Calculated properties

When orthorhombic Ta$_{2}$O$_{5}$ (space group Pmm2, No. 25) is calculated with LDA, the theoretical bandgap energy is 1.9 eV. In the lab, Ta2O5 (phase not stated) shows a band gap of 4.0 eV (n-type).

When tetragonal LaSc (space group P4/mmm, No. 123) (+2% biaxial strain in the (001) plane) is calculated with r2SCAN (remark: doubtful: it relaxed to a cell whose proportions differ from the given one's by over 8%), the mean density of states in a window of roughly ±0.2 eV centred on E$_{F}$ is 1.133 states/eV per atom, the mean Fermi speed is 4.088 10⁵ m/s, the E$_{strain}$ is 1.564 meV/atom and the avg. in-plane stress (+ = tension) is 0.324 GPa.